ligand substitution in aqueous medium ([Hf(C2H3O2)(OH)3(H2O)3] + C2H4O2 ⇄ [Hf(C2H3O2)2(OH)2(H2O)2] + 2 H2O), ligand, in any protonation state: acetate
functional: r2SCAN-D4/SMD//B3LYP-D4 with 12 explicit outer waters
remark: not checked against measurements, and ωB97M-V/SMD's mean absolute error on binding constants is 1.8 log units
common logarithm of the reaction equilibrium constant at 25 °C: 2.6

unsupported 5-cation-layer Hf0.5Zr0.5O2 (101) slab cleaved from the centrosymmetric orthorhombic Pbcn phase, pristine surface, alternating planes of hafnium and zirconium, indexed using lattice parameters 4.9, 5.7 and 5.2 Å
functional: r2SCAN+rVV10
remark: not checked against measurements; it may have no barrier to the lower form; only metastable
magnitude of the in-plane relative cation–anion displacement in the middle of the slab: 0.140 Å
magnitude of the out-of-plane cation off-centering relative to the anions at the slab center: 0.004 Å